{"formula": "α-quartz SiO2", "case": "point defect Y_{Si}, charge +1, spin 1, about C1 symmetry, nucleus: O with 2 Si at 1.61 Å, 2.6 Å from the atom with the most spin", "xc": "r2SCAN on HSE06 geometries", "remark": "a lower, rearranged state exists; in a test radical the isotropic part was over 25% off the all-electron value", "Fermi contact hyperfine coupling a_iso of ¹⁷O [MHz]": -8.27, "anisotropic part b of the ¹⁷O hyperfine interaction (A∥ = a_iso + 2b) [MHz]": -2.52}